Simulation summary

transition-state theory on r²SCAN+rVV10 (no better than guessing on published processes) predicts that the initial uptake of tetrakis(dimethylamido)titanium with no inhibitor on bare Ru(0001) surface relative to amorphous Al2O3 with 7.2 OH nm⁻² (precursor partial pressure 10 Pa) (remark: this method missed its lab check on sticking probabilities; first steps on ideal surfaces, not a film's selectivity; one patch of a glass that a learned potential made; the limits are for a further step that takes 1 s or no time; the slab has a lower form; this approach missed its lab check on selectivity; uptake on Ru(0001) may be too high) has a lower limit of log10 r_uptake(Ru(0001)) − log10 r_uptake(Al2O3) at 350 °C of 0.0 and an upper bound of log_10(r_Ru(0001)/r_Al2O3), r = uptake rate, at 350 °C of 1.1.